rev-vdW-DF2 predicts that the Ag_Ru defect 4.4 Å below the Ru(10-11) surface has a Δz of Ag from the topmost clean-surface atoms (positive outward) of -4.34 Å, an Ag displacement from the ideal lattice site of 0.03 Å, a nearest-neighbor Ag–Ru distance of 2.70 Å, a net charge on silver (Bader partitioning) of -0.13 e and a maximum host-atom displacement of 0.11 Å.
rev-vdW-DF2 gives Sc-terminated ScSi(010) with one Sc atom in the surface plane replaced by Ag (cell axes ordered c < a < b) a Δz of Ag from the topmost clean-surface atoms (positive outward) of -0.14 Å, an Ag displacement from the ideal lattice site of 0.14 Å, a nearest-neighbor Ag–Si distance of 2.73 Å, a nearest-neighbor Ag–Sc distance of 3.09 Å, a net charge on silver (Bader partitioning) of -0.19 e and a maximum host-atom displacement of 0.04 Å.